Calculated properties

N at the Σ5 (210)/[001] symmetric tilt GB in body-centred cubic Mo, X_Mo substitutional at the GB, distance to GB plane 0.5 Å, one X atom per 0.89 nm² / r²SCAN (remark: this method missed its lab check; the solute relaxes over 1 Å off that site) / segregation energy relative to an interstitial site in bulk Mo (negative = favorable segregation): -1.92 eV